Crystal	Case	Method	Remark	Result
amorphous InGaZnO₄ with a low mass density of 5.53 g cm⁻³	O atom (bonded to 2 In and 1 Zn; 3.47 Å from the defect) at an O vacancy (charge 0; the missing O was bonded to 3 In and 1 Ga; nearest metals In at 1.5 Å, Ga at 1.8 Å, In at 2.6 Å, In at 2.7 Å and Ga at 3.2 Å)	LAK on r2SCAN geometries	such values missed their lab check; a learned potential made the glass; includes a lasting rearrangement of the glass	oxygen-17 quadrupolar coupling C_Q 4.69 MHz
amorphous 3:1:2 indium-gallium-zinc oxide	O atom (bonded to 2 In and 2 Zn at 1.98 to 2.16 Å), quenched structure 4, no defects	HSE06 on r2SCAN geometries	such values missed their lab check; a learned potential made the glass	oxygen-17 quadrupolar coupling C_Q -2.70 MHz
amorphous 4:1:1 indium-gallium-zinc oxide	O atom (neighbours Zn at 1.94 Å (which has 4 O), In at 2.09 Å (6 O), In at 2.11 Å (5 O); 2.63 Å from the defect) at interstitial H (charge -1; as H on metal; nearest metals In at 1.8 Å, In at 2.1 Å, Zn at 2.2 Å, Zn at 2.8 Å and Ga at 3.0 Å)	HSE06 on r2SCAN geometries	such values missed their lab check; a learned potential made the glass; the structure isn't a minimum in HSE06; usually not the lowest form at this charge	oxygen-17 quadrupolar coupling C_Q 3.97 MHz; quadrupolar asymmetry parameter ηQ 0.63
amorphous 2:1:1 indium-gallium-zinc oxide	O atom (bonded to 2 In, 1 Ga and 1 Zn; 3.03 Å from the defect) at interstitial H (charge +1; as a hydroxyl; nearest metals Zn at 2.5 Å, In at 2.6 Å, In at 2.7 Å, In at 2.9 Å and In at 3.2 Å)	HSE06 on r2SCAN geometries	such values missed their lab check; a learned potential made the glass	oxygen-17 quadrupolar coupling C_Q 3.98 MHz
amorphous 1:3:2 indium-gallium-zinc oxide	O atom (bonded to 2 Ga and 1 Zn at 1.86 to 1.90 Å), quenched structure 3, no defects	LAK on r2SCAN geometries	such values missed their lab check; a learned potential made the glass	oxygen-17 quadrupolar coupling C_Q 5.75 MHz
a-In-Zn-O (cation ratio In:Zn = 1:1)	O atom (bonded to 1 In and 3 Zn at 1.95 to 2.20 Å), quenched structure 2, no defects	r2SCAN with semicore states	such values missed their lab check; a learned potential made the glass; the sign means little, as η is near 1	oxygen-17 quadrupolar coupling C_Q 1.40 MHz
amorphous 1:3:6 indium-gallium-zinc oxide	O atom (bonded to 2 Ga and 1 Zn; 2.54 Å from the defect) at interstitial H (charge -1; as a hydroxyl; nearest metals Zn at 2.3 Å, Zn at 2.4 Å, Ga at 2.4 Å, Zn at 2.7 Å and Zn at 2.9 Å)	r2SCAN	such values missed their lab check; a learned potential made the glass; metals trap two of the electrons, and in HSE06 such forms are almost never as stable as charge +1	oxygen-17 quadrupolar coupling C_Q 4.64 MHz; quadrupolar asymmetry parameter ηQ 0.40
a-Ga-Zn-O (cation ratio Ga:Zn = 1:2)	O atom (bonded to 1 Ga and 2 Zn; to 1 Ga and 3 Zn without the defect; 3.48 Å from the defect) at interstitial H (charge -1; as a hydroxyl; nearest metals Ga at 2.3 Å, Zn at 2.3 Å, Zn at 2.4 Å, Zn at 2.6 Å and Zn at 2.7 Å)	LAK on r2SCAN geometries	such values missed their lab check; a learned potential made the glass; metals trap two of the electrons, and in HSE06 such forms are almost never as stable as charge +1; includes a lasting rearrangement of the glass	oxygen-17 quadrupolar coupling C_Q 4.66 MHz
a-In-Zn-O (cation ratio In:Zn = 1:3)	O atom (bonded to 1 In and 3 Zn at 1.97 to 2.46 Å), quenched structure 1, no defects	r2SCAN with semicore states	such values missed their lab check; a learned potential made the glass	oxygen-17 quadrupolar coupling C_Q 4.43 MHz
amorphous 1:1:2 indium-gallium-zinc oxide	O atom (bonded to 1 In and 2 Ga at 1.81 to 2.13 Å), quenched structure 2, no defects	r2SCAN	such values missed their lab check; a learned potential made the glass	oxygen-17 quadrupolar coupling C_Q 6.13 MHz; quadrupolar asymmetry parameter ηQ 0.21
amorphous 1:2:1 indium-gallium-zinc oxide	O atom (bonded to 1 In, 2 Ga and 1 Zn; 2.88 Å from the defect) at an O vacancy (charge +2; the missing O was bonded to 3 Ga; nearest metals Ga at 2.5 Å, Ga at 2.7 Å, Ga at 3.3 Å, Zn at 3.3 Å and Zn at 3.4 Å)	r2SCAN	such values missed their lab check; a learned potential made the glass; includes a lasting rearrangement of the glass; the sign means little, as η is near 1	oxygen-17 quadrupolar coupling C_Q -3.18 MHz; quadrupolar asymmetry parameter ηQ 0.91
a-In-Ga-O (cation ratio In:Ga = 1:5)	O atom (bonded to 3 Ga; 3.99 Å from the defect) at an O vacancy holding one H (charge +1; as H on metal; the missing O was bonded to 1 In and 2 Ga; nearest metals Ga at 1.8 Å, In at 2.2 Å, Ga at 2.3 Å, Ga at 3.4 Å and Ga at 3.7 Å)	r2SCAN	such values missed their lab check; a learned potential made the glass	oxygen-17 quadrupolar coupling C_Q 5.61 MHz; quadrupolar asymmetry parameter ηQ 0.22
amorphous 3:1:1 indium-gallium-zinc oxide	O atom (bonded to 4 In at 2.15 to 2.55 Å), quenched structure 1, no defects	LAK on r2SCAN geometries	such values missed their lab check; a learned potential made the glass	oxygen-17 quadrupolar coupling C_Q 2.25 MHz
amorphous 1:4:1 indium-gallium-zinc oxide	O atom (bonded to 2 Ga and 1 Zn; 2.82 Å from the defect) at interstitial H (charge +1; as a hydroxyl; nearest metals Ga at 2.3 Å, Zn at 2.5 Å, Ga at 2.5 Å, Ga at 2.5 Å and Zn at 2.8 Å)	HSE06 on r2SCAN geometries	such values missed their lab check; a learned potential made the glass	oxygen-17 quadrupolar coupling C_Q 4.56 MHz
amorphous Ga₂O₃	O atom (bonded to 3 Ga at 1.82 to 1.96 Å), quenched structure 3, no defects	r2SCAN with semicore states	such values missed their lab check; a learned potential made the glass	oxygen-17 quadrupolar coupling C_Q 4.94 MHz
amorphous 2:3:1 indium-gallium-zinc oxide	O atom (bonded to 2 Ga and 1 Zn; 3.98 Å from the defect) at interstitial H (charge +1; as a hydroxyl; nearest metals Ga at 2.6 Å, Zn at 2.6 Å, Ga at 2.6 Å, Ga at 2.9 Å and Ga at 3.3 Å)	HSE06 on r2SCAN geometries	such values missed their lab check; a learned potential made the glass	oxygen-17 quadrupolar coupling C_Q -4.53 MHz
amorphous In-Ga-Zn oxide (In:Ga:Zn = 5:1:3)	O atom (neighbours Zn at 1.99 Å (which has 4 O), In at 2.18 Å (6 O), In at 2.20 Å (5 O), In at 2.20 Å (5 O); 2.79 Å from the defect) at an O vacancy holding one H (charge +1; as H on metal; the missing O was bonded to 3 In and 1 Zn; nearest metals Zn at 1.8 Å, In at 2.2 Å, In at 2.3 Å, In at 2.5 Å and In at 3.6 Å)	HSE06 on r2SCAN geometries	such values missed their lab check; a learned potential made the glass; the sign means little, as η is near 1	oxygen-17 quadrupolar coupling C_Q -1.59 MHz; quadrupolar asymmetry parameter ηQ 0.91
amorphous 1:1:4 indium-gallium-zinc oxide	O atom (bonded to 1 In, 1 Ga and 2 Zn; 2.87 Å from the defect) at interstitial H (charge -1; as H on metal; nearest metals Ga at 1.5 Å, Ga at 2.3 Å, Zn at 2.5 Å, Zn at 3.0 Å and Ga at 3.1 Å)	HSE06 on r2SCAN geometries	such values missed their lab check; a learned potential made the glass; usually not the lowest form at this charge; the sign means little, as η is near 1	oxygen-17 quadrupolar coupling C_Q -2.10 MHz
amorphous 4:2:3 indium-gallium-zinc oxide	O atom (bonded to 2 In and 2 Ga; 3.43 Å from the defect) at an O vacancy holding one H (charge +1; as H on metal; the missing O was bonded to 3 In; nearest metals In at 2.1 Å, In at 2.2 Å, In at 2.4 Å, In at 3.1 Å and In at 3.2 Å)	LAK on r2SCAN geometries	such values missed their lab check; a learned potential made the glass; the sign means little, as η is near 1	oxygen-17 quadrupolar coupling C_Q 1.88 MHz
a-In-Ga-O (cation ratio In:Ga = 3:1)	O atom (bonded to 3 In and 1 Ga; 3.98 Å from the defect) at interstitial H (charge -1; as H on metal; nearest metals In at 1.8 Å, In at 1.9 Å, Ga at 3.1 Å, In at 3.2 Å and In at 3.4 Å)	LAK on r2SCAN geometries	such values missed their lab check; a learned potential made the glass; usually not the lowest form at this charge; includes a lasting rearrangement of the glass	oxygen-17 quadrupolar coupling C_Q -2.38 MHz